TaS2 in R-3m, sheet, 5 layers by rSCAN (remark: doubtful: it includes the strain energy of another functional's geometry) -> energy of cleavage 0.02 J/m²
ordered Hf0.5Zr0.5O2(110) slab in I41/a, #88, d_slab = 7.2 Å by HSE06@PBE -> EA 1.65 eV
LiAg, (10-10) thin film, with a thickness of about 8 Å by WC -> density of states N(E) averaged over approximately E_F ± 0.2 eV 0.309 states/eV per atom
GeSc2Se2Te2(100) slab in Imm2, #44, d_slab = 5.6 Å by HSE -> EA 3.68 eV
PtTe in R-3m, #166, neutral Te vacancy, 28-site supercell, μ_Pt at the Pt-rich limit by MACE-MPA-0 (machine-learned potential) (remark: doubtful: it includes the strain energy of another functional's geometry) -> defect formation energy 1.34 eV
LuAgSe2(001) slab in P212121, #19, d_slab = 13.4 Å by HSE06@PBE -> EA 4.15 eV
K2CuAs in Cmcm, #63, neutral As vacancy, supercell of 32 atoms by PBE+D3(BJ) (remark: doubtful: the moment doesn't fit the electron count, so bands are partly filled on this k-mesh) -> net spin magnetization integrated over the cell 0.893 μ_B, maximum spin magnetic moment on a single atom 0.027 μ_B
MgPbO2(100) slab in P4/nmm, #129, d_slab = 6.0 Å by PBE+D3(BJ) (remark: doubtful: it includes the strain energy of another functional's geometry) -> surface energy 0.96 J/m²
Al4Se3S in P3m1, neutral Se interstitial, 32-atom cell by HSE06@PBE -> calculated largest energy gap near the Fermi level 1.710 eV, calculated energy separation between the highest filled and lowest empty states 1.710 eV
Hf6Te5SeS6, 2D sheet by GGA-PBEsol -> calculated band-gap energy 0.21 eV
NiCu3(11-20) slab in R-3m, #166, d_slab = 5.0 Å by GGA-PBEsol -> surface energy 2.15 J/m²
stannite Cu2CoSnS4, neutral Sn self-interstitial, supercell of 32 atoms by GGA-PBEsol -> maximum spin magnetic moment on a single atom 1.617 μ_B
PtPdSi2 in Pmn21, (100) surface, 7.1 Å film by GGA-PBE -> surface energy 1.38 J/m²
Ta2NbN3 in R32, #155 by DFT-LDA -> calculated energy separation between the highest filled and lowest empty states 0.000 eV
Na2HgO2 in I4/mmm, neutral F interstitial, 25-atom cell, from the pure elements by PBE+D3(BJ) (remark: doubtful: it includes the strain energy of another functional's geometry) -> defect formation energy -2.08 eV
Ta3WMo2(010) slab in Amm2, #38, d_slab = 4.8 Å by GGA-PBEsol -> surface energy 3.44 J/m²
RbLi2H3 in P-3m1, #164, substitutional Cd impurity at the Li site, 1/8 substitution by RPBE (remark: doubtful: it includes the strain energy of another functional's geometry) -> substitution energy 1.97 eV
Co3Cu in Pm-3m, #221 by GGA-PBEsol (remark: doubtful: it includes the strain energy of another functional's geometry) -> ΔH_mix from the Fm-3m end members Cu and Co 119.4 meV per atom
C40 NbSi2(0001) slab in P6422, #181, d_slab = 11.0 Å by GGA-PBEsol -> average nearest-neighbor distance 2.574 Å, height difference between the highest and lowest nuclei in the film 8.838 Å, minimum interatomic distance 2.545 Å
InGaSeTe in R3m, #160, 2D sheet, 3-layer by HSE06@PBE -> calculated band-gap energy 0.67 eV
WZrS3Se in P3m1, #156, neutral W vacancy, supercell of 24 atoms by PBE+D3(BJ) -> density of states N(E) averaged over approximately E_F ± 0.4 eV 0.461 states/eV per atom
Ca2Cl3F in Pn-3m, #224 by GGA-PBEsol -> volume per atom 22.0 A^3/atom
ordered Al0.25In0.75Sb in P-43m, #215 by GGA-PBE (remark: doubtful) -> Voigt–Reuss–Hill shear modulus 14.95 GPa, modulus of elasticity (Hill average) 39.86 GPa, Poisson's ratio (Voigt–Reuss–Hill average) 0.333, theoretical Vickers hardness (H_v, empirical model) 2.257 GPa, aggregate compressional wave velocity V_P 3.417 km/s, S-wave velocity of the polycrystalline material 1.709 km/s
ZrTiPt2Si4 in Pm, #6, neutral Zr vacancy, 32-atom cell, chemical potentials of the pure elements by GGA-PBE -> defect formation energy 2.33 eV
Y2PtZn in P4/mmm, neutral Y interstitial, 32-atom cell by GGA-PBE -> maximum atomic displacement in the host lattice 3.288 Å
SrCuNiAs2 in I-4m2, #119, substitutional Bi impurity at the As site, 1/10 substitution by GGA-PBE -> substitution energy 0.97 eV
NbMo5, (100) thin film, slab thickness ca. 8 Å, Miller indices {111} referred to the underlying cubic lattice by GGA-PBE -> WF 3.95 eV
AlCu in P-6m2, (11-20) surface, 12.4 Å film by DFT-LDA (remark: doubtful: it includes the strain energy of another functional's geometry) -> surface energy 1.29 J/m²
Li(110) slab in Im-3m, #229, d_slab = 9.7 Å by GGA-PBEsol -> WF 3.32 eV; vs measured: Li (bcc, Im-3m): work function 2.9 eV (polycrystal, field emission)
VGaO3 in R-3, #148 by AM05 (remark: doubtful) -> density of states N(E) averaged over approximately E_F ± 0.4 eV 0.426 states/eV per atom, spin polarisation in the vicinity of the Fermi level 93.26 %
ordered In0.75Ga0.25Se in P3m1, #156, neutral F in an interstitial position, 32-atom cell, chemical potentials of the pure elements by PBE+D3(BJ) -> defect formation energy -2.54 eV
Ba2Sr2MoRuO8 in C2, #5, substitutional Y impurity at the Sr site (site 1 of 2), 1/6 substitution by AM05 -> calculated energy separation between the highest filled and lowest empty states 0.000 eV